First-principles data

Formula	Symmetry	Theory	Remark	m_e* [m₀]
monoclinic HgAu2SiS3Te	Cm, no. 8	mBEEF	doubtful	0.62
MgBeGe2As2P2	C2	DFT (PBEsol)	-	0.20
monoclinic GaBP2	Cm, no. 8	DFT (r2SCAN)	-	0.37
trigonal Zn5Cd2MgS8	P3m1, no. 156	mBJ	-	0.29
tetragonal LaAs2O4Br	P4/mmm, no. 123	DFT (r2SCAN)	-	0.20
Sr4O3F2	C2/m	DFT (r2SCAN)	-	0.51
rhombohedral In4GaAs3P2	R3m, no. 160	HSEsol	-	0.06
tetragonal SnAgBaNaSe4	I-4, no. 82	HISS	-	0.24
La2InGaO6	R-3	DFT (PBEsol)	-	0.52
Cs2Rb6Te3Se	Fmm2	DFT (r2SCAN)	-	0.33
orthorhombic AgRb3F4	Immm, no. 71	DFT-LDA	-	0.61
orthorhombic ZnRb2Se2	Ibam, no. 72	r²SCAN+D3(BJ)	-	0.25
KCdP	P4/nmm	DFT (PBEsol)	-	0.11
Li3OI	Pm-3m	DFT (PBEsol)	-	0.33
Sr2Pb2Ge2Sb3As	Cm	DFT (r2SCAN)	-	0.15
rhombohedral CdSrNBr	R-3m, no. 166	DFT (r2SCAN)	-	0.22
rhombohedral ScCsSeTe	R3m, no. 160	MVS	-	0.73
orthorhombic ScLuO2BrCl	Pmm2, no. 25	r²SCAN+D3(BJ)	doubtful	2.51
ScLiSe2	P-3m1	DFT (PBEsol)	-	0.55
Mg2Cd3HgS6	P3m1	DFT (PBEsol)	-	0.13
monoclinic Zn2Be2Te3S	Cm, no. 8	HLE17	-	0.28
Na2CdHfSe2Te2	Fmm2	r²SCAN+D3(BJ)	doubtful	0.48
monoclinic ScZnAgSe3	Cm, no. 8	r²SCAN+D3(BJ)	doubtful	0.34
monoclinic BiScO4	P2/c, no. 13	DFT (r2SCAN)	-	0.40
monoclinic CdLiNaI4	P2/m, no. 10	DFT-LDA	doubtful	0.48
tetragonal NbLaCaBaO6	I-4, no. 82	DFT (r2SCAN)	doubtful	1.73
monoclinic RhNaRb2I2Br4	C2/m, no. 12	DFT (PBEsol)	-	1.02
Mg3CdO4	P-6m2	AM05	-	0.28
rhombohedral TlScS2	R-3m, no. 166	WC	-	0.85
Sc2GaAlN4	P3m1	TASK	-	0.32
Cs2FCl	R-3m	DFT (r2SCAN)	-	0.42
CsIF6	R-3m	hybrid DFT (HSE06)	-	2.18